Simulation summary

| Formula | Symmetry | System | Theory | Mean atomic volume [Å³/atom] |
|---|---|---|---|---|
| RuNiZr₄ | #97 | - | HSE06 | 19.3 |
| Al₅W | #155 | +1.2% uniaxial strain along [1-100] | PBEsol | 15.3 |
| YInTe₂ | #8 | - | HSE06 | 34.6 |
| BeZnGe2As4 | I-4 | -1% uniaxial strain along [110] | WC | 20.9 |